First-principles data

Compound, Space group, Theory, Result, experimental value
Ni5O8, C2/c, r2SCAN+U, magnetic moment 0.31 μB/atom, -
sodium metagermanate, Cmc21, DFT (PBE), density 3.19 g/cm³; energy above competing phases -61 meV/atom; cohesive energy 4.32 eV/atom, density = 3.31 g/cm³ (295 K)